Computed values

Calculations on WCu (P4/nmm) with PET-MAD-S 1.6 (machine-learned potential) yield a formation energy per atom of 0.31 eV per atom.